Computed values

r²SCAN+rVV10 with HSE06 band edges gives a Ca5P3O12F(11-20)/tetragonal ZrO2(100) junction a valence band step from ZrO2 to Ca5P3O12F of -0.571 eV and a conduction band step from ZrO2 to Ca5P3O12F of 1.28 eV.

r²SCAN+rVV10 gives the B6P(0001)/hexagonal MoTe2(0001) interface a work of separation W_sep of 0.753 J m-2, a shortest film–substrate distance of 2.40 Å and an interface dipole of 0.243 eV.

r²SCAN+rVV10 with HSE06 band edges gives a LiPd(0001) contact to K3Sb(0001) (remark: this method failed a lab check: a barrier's change between two metals on one substrate) an n-type Schottky barrier of 0.563 eV and a p-type Schottky barrier of 0.305 eV.

r²SCAN+rVV10 with HSE06 band edges gives a La2O2S(01-11)/Ge(100) junction, lattice match 2 a valence band step from Ge to La2O2S of -3.03 eV and a conduction band step from Ge to La2O2S of 0.377 eV.

r²SCAN+rVV10 predicts that the ZrB12(111)/TlSbTe2(01-12) interface, lattice match 2 (remark: this method failed a lab check: work of separation) has a work of separation W_sep of 1.41 J m-2.

r²SCAN+rVV10 gives the YPtSb(110)/Mg2Ge(110) interface a work of separation W_sep of 1.83 J m-2, a shortest film–substrate distance of 2.63 Å and an interface dipole of 0.165 eV.

r²SCAN+rVV10 predicts that Fm-3m Ir(110) on P63/mmc Ti(10-11) has a work of separation W_sep of 6.77 J m-2, a shortest film–substrate distance of 2.39 Å and a contact potential difference V_CPD of 0.983 eV.

r²SCAN+rVV10 predicts that the La2Hf2O7(110)/Ga2Se3(010) interface has a work of separation W_sep of 0.756 J m-2, a shortest film–substrate distance of 1.84 Å and an interface dipole of -1.20 eV.

r²SCAN gives TiMo [Pm-3m] a formation energy from the elements of 0.0 eV atom⁻¹.

r²SCAN+rVV10 gives the MgTe2(110)/cubic CdS(110) interface a work of separation W_sep of 0.587 J m-2, a shortest film–substrate distance of 2.45 Å and an interface dipole of -0.312 eV.

r²SCAN predicts that Hf5Sn3Zn [P6_3/mcm, #193] has a ρ of 11.81 g/cm3, a formation energy ΔEcp relative to the most competing phases of -28 meV/atom, a cohesive energy of the solid of 5.24 eV atom⁻¹ and a total density of states (TDOS) at EF of 0.63 per eV per atom.

r²SCAN+rVV10 gives the PdTe(0001)/CaAgAs(10-10) interface a shortest film–substrate distance of 2.54 Å and an interface dipole of 1.03 eV.

r²SCAN gives Cr on Ge(111) an interfacial energy of 1.23 J m-2.

r²SCAN+rVV10 predicts that the NiSb2(110)/CoGe(001) interface has a shortest film–substrate distance of 2.39 Å.

r²SCAN+rVV10 with HSE06 band edges predicts that 1L ZrS2 supported on Au(111) (remark: this method failed a lab check: a barrier's change between two contacts, against spectra) has an n-type Schottky barrier of 0.324 eV and a p-type Schottky barrier of 1.66 eV.

r²SCAN gives the Cd2SeTe(001)/ZrSi2 interface an interfacial energy of -0.128 J m-2.

r²SCAN+rVV10 with HSE06 band edges predicts that a SrTa4O11(10-12)/ilmenite-type CaSnO3(01-12) junction has a valence band step from CaSnO3 to SrTa4O11 of 0.289 eV and a conduction band step from CaSnO3 to SrTa4O11 of 0.398 eV.

r²SCAN+rVV10 gives the Ag(111)/Nd2O3(0001) interface a shortest film–substrate distance of 2.58 Å and an interface dipole of 0.928 eV.

r²SCAN with HSE06 band edges gives HfSi on CdS(10-10) (remark: this method failed a lab check: a barrier's change between two contacts on one III–V crystal; this method failed a lab check: a barrier's change between two nitrides or other such compounds on Si or Ge) an n-type Schottky barrier of -0.00120 eV and a p-type Schottky barrier of 2.16 eV.

r²SCAN+rVV10 with HSE06 band edges predicts that a Sr2NBr(0001)/MoSe2(0001) junction has a valence band step from MoSe2 to Sr2NBr of -0.484 eV and a conduction band step from MoSe2 to Sr2NBr of 0.993 eV.

r²SCAN+rVV10 gives the hexagonal MoTe2(0001)/CaF2(111) interface a work of separation W_sep of 0.260 J m-2, a shortest film–substrate distance of 3.22 Å and an interface dipole of 0.180 eV.

r²SCAN+rVV10 predicts that the NaF(100)/AgGaS2(110) interface has a work of separation W_sep of 0.276 J m-2, a shortest film–substrate distance of 1.89 Å and an interface dipole of -1.65 eV.

r²SCAN+rVV10 gives the bcc W(110)/MgSe(100) interface a shortest film–substrate distance of 2.69 Å and an interface dipole of 1.97 eV.

r²SCAN+rVV10 with HSE06 band edges gives 1L-Mg(OH)2/1L-PdSe2 a conduction band step from PdSe2 to Mg(OH)2 of 2.64 eV.